Formula, Space group, Method, Remark, Net moment [μB per atom]
Hf8MnPd3, P4/mmm, DFT-r2SCAN, the magnetic order is undecided, 0.00